crystal; space group; system; method; result
LaCu3Ge2; P63/mmc; -; r²SCAN; "a-axis lattice constant 4.108 Å; c 14.17 Å; theoretical density 7.616 g/cm³; mean nearest-neighbour distance 2.564 Å; minimum interatomic distance 2.417 Å"
K2Mg2AsSb; P4mm; -; HSE; V/N 29.4 A^3/atom
Ca₂AlSi; Amm2; -; PET-OMat-S (machine-learned potential); "isotropic shear modulus μ (Hill approximation) 31.82 GPa; VRH Young's modulus 76.43 GPa; ν_VRH 0.201; vL (polycrystal) 6.279 km/s; S-wave velocity of the polycrystalline material 3.842 km/s; Debye temperature derived from elastic moduli 426.1 K"
CdTiTeO6; P312; (11-20) surface, 5.2 Å film; r2SCAN+D3(BJ)-ATM; calculated band gap 2.46 eV